Calculated properties

SiC (F-43m), Be migration by the interstitial mechanism, 3C, charge +2; HSE06; migration barrier (in all three dimensions) 2.63 eV